Task: estimate the HSE06-D3(BJ)//r2SCAN+rVV10 result for the etch step (*O)2SiF2 + H2(g) → (*O)SiHF2 + *OH (H2 breaking the Si-O back bond; once the site has reacted with 1 HF) on α-cristobalite SiO2(101) with 4.9 single silanols per nm² (1.63 nm² cell) (remark: r2SCAN+rVV10 missed its lab check on barriers).
Answer: intrinsic activation barrier (referenced to the adsorbed reactants) 2.31 eV, transition-state energy relative to the separated reactants 2.20 eV and reverse barrier 1.35 eV

Task: estimate the HSE06-D3(BJ)//r2SCAN+rVV10 result for the reaction Si-H* + Si2H6 → Si-SiH3* + SiH4 on Si(100) (2×1) reconstructed surface with every dimer atom capped by one H (slab cell with a surface area of 1.18 nm²) (remark: r2SCAN+rVV10 missed its lab check on barriers).
Answer: ΔE‡ (from the adsorbed state) 2.24 eV and transition-state energy relative to the separated reactants 1.70 eV